Computed values

Crystal & Space group & Functional & Λ_50 at 300 K (phonon BTE, r2SCAN) [nm] & 4ph scattering rate Γ_4ph normalised by the total rate for heat-carrying modes at 300 K (BTE with r2SCAN force constants) [%] \\
\hline
Cs2TlCuVTe4 & Pna2_1 & r2SCAN & 13.6 & 10.9 \\
CrRh3O6 & Pc & r2SCAN & 224.2 & 2.0 \\